Computed values

We ran r²SCAN+SOC on neutral B in an interstitial position in Zr$_3$Ti$_3$Ge$_2$P (P$\bar{6}$2m) (27-atom cell, from the pure elements) (remark: doubtful: it includes the strain energy of another functional's geometry) and found that its E$_f$ is 1.12 eV.